Q: What does SevenNet-0 (machine-learned potential) give for the (110) γ''-iron mononitride surface (10.3 Å film)?
A: The surface energy is 1.08 J/m2.

Task: estimate the PET-OMAD-S (machine-learned potential) result for a (11-20)-oriented surface of beryllium titanium boride (BeTiB) in P-6m2, No. 187 (4.9 Å film).
Answer: surface energy 3.50 J/m2

Q: What does DFT-PBEsol give for the (010) α-zirconium monosilicide surface (3.8 Å film) (remark: doubtful: it includes the strain energy of another functional's geometry)?
A: The surface energy is 2.11 J/m2.

Task: estimate the DFT (LDA) result for a (001)-oriented surface of galena (lead sulphide) (15.0 Å film) (remark: doubtful: it includes the strain energy of another functional's geometry).
Answer: surface energy 0.33 J/m2